DFT results

the reaction 4/3 RuOF4(g) + 2/3 Si2H6(g) → Ru(s) + 1/3 RuO4(g) + 4/3 SiF4(g) + 2 H2(g) was studied in rev-vdW-DF2 (remark: this method missed its lab check, putting depositions too far uphill), where its electronic reaction energy equals -11.10 eV, its reaction free energy with each gas at 1 bar (200 °C) equals -11.84 eV, its reaction free energy with each gas at 1 bar (300 °C) equals -11.97 eV and its reaction free energy with each gas at 1 bar (400 °C) equals -12.12 eV. Within rev-vdW-DF2, the reaction Mo(CH2CHCH2)Cp(CO)2(g) + 1/3 CH3OH(g) → Mo(s) + 8/3 CH2CCH2(g) + 1/3 HCHO(g) + 2 CO(g) (remark: this method missed its lab check, putting depositions too far uphill) is found to have an electronic reaction energy of 5.95 eV, a reaction free energy with each gas at 1 bar (200 °C) of 2.64 eV, a reaction free energy with each gas at 1 bar (300 °C) of 2.03 eV and a reaction free energy with each gas at 1 bar (400 °C) of 1.42 eV. Within optB88-vdW//rev-vdW-DF2, the reaction Ni(EtCp)2(g) + 2 SiH3N(CH3)2(g) → NiSi2(s) + 2 cyclo[C(CCH2)CHCHCHCH](g) + 2 CH3NCH2(g) + 7 H2(g) (remark: this method missed its lab check, putting depositions too far uphill) is found to have an electronic reaction energy of 6.95 eV, a reaction free energy with each gas at 1 bar (200 °C) of 0.78 eV, a reaction free energy with each gas at 1 bar (300 °C) of -0.24 eV and a reaction free energy with each gas at 1 bar (400 °C) of -1.28 eV. Within r2SCAN+rVV10//rev-vdW-DF2, the reaction Rh(CH2CHCH2)(CO)2(g) + 2 N2O(g) → Rh(s) + CO2(g) + C2H2(g) + 2 CO(g) + 3/2 H2(g) + 2 N2(g) (remark: this method missed its lab check, putting depositions too far uphill) is found to have an electronic reaction energy of -1.03 eV, a reaction free energy with each gas at 1 bar (200 °C) of -4.47 eV, a reaction free energy with each gas at 1 bar (300 °C) of -5.08 eV and a reaction free energy with each gas at 1 bar (400 °C) of -5.69 eV. the reaction Ir(MeCp)(cod)(g) + 9/2 chd(g) → Ir(s) + 9/2 C6H6(g) + 7 C2H4(g) (chd: 1,3-cyclohexadiene, cod: 1,5-cyclooctadiene) was studied in RPBE//rev-vdW-DF2 (remark: this method missed its lab check, putting depositions too far uphill), where its electronic reaction energy equals -1.05 eV, its reaction free energy with each gas at 1 bar (200 °C) equals -6.25 eV, its reaction free energy with each gas at 1 bar (300 °C) equals -7.22 eV and its reaction free energy with each gas at 1 bar (400 °C) equals -8.19 eV. Within RPBE//rev-vdW-DF2, the reaction 3 Mo(CO)6(g) + SiH3N(CH3)2(g) → Mo3Si(s) + CH3NCH2(g) + 18 CO(g) + 2 H2(g) (remark: this method missed its lab check, putting depositions too far uphill) is found to have an electronic reaction energy of 13.58 eV, a reaction free energy with each gas at 1 bar (200 °C) of 0.96 eV, a reaction free energy with each gas at 1 bar (300 °C) of -1.41 eV and a reaction free energy with each gas at 1 bar (400 °C) of -3.76 eV. Within rev-vdW-DF2, the reaction Co(iPr-dad)2(g) + 2 SiH4(g) → CoSi2(s) + 2 CH3CN(g) + 6 C2H2(g) + 8 H2(g) + 2 NH3(g) (iPr-dad: 1,4-diisopropyl-1,4-diazabutadiene) (remark: this method missed its lab check, putting depositions too far uphill) is found to have an electronic reaction energy of 16.01 eV, a reaction free energy with each gas at 1 bar (200 °C) of 3.72 eV, a reaction free energy with each gas at 1 bar (300 °C) of 1.53 eV and a reaction free energy with each gas at 1 bar (400 °C) of -0.68 eV. Within optB88-vdW//rev-vdW-DF2, the reaction of gaseous TiI4 with 4 SiH2Cl2(g) to give solid TiSi2, 2 SiI2(g) and 8 HCl(g) (remark: this method missed its lab check, putting depositions too far uphill) is found to have an electronic reaction energy of 9.39 eV, a reaction free energy with each gas at 1 bar (200 °C) of 6.05 eV, a reaction free energy with each gas at 1 bar (300 °C) of 5.40 eV and a reaction free energy with each gas at 1 bar (400 °C) of 4.75 eV.